Computed values

YCu2Al (space group R-3m, rhombohedral) by optB88-vdW -> density of states within about 0.2 eV of the Fermi level 0.403 states/eV per atom, mean Fermi velocity 6.101 10⁵ m/s
Ti3Mo2Pt (space group P4/mmm, tetragonal), at 2 GPa by PBEsol -> density of states within about 0.2 eV of the Fermi level 0.975 states/eV per atom
MoNAs (space group Cmc21, orthorhombic) by r²SCAN+rVV10 -> density of states within about 0.2 eV of the Fermi level 0.240 states/eV per atom
Mg2ScAl (space group P4/mmm, tetragonal) by r2SCAN -> density of states within about 0.2 eV of the Fermi level 0.518 states/eV per atom, mean Fermi velocity 5.718 10⁵ m/s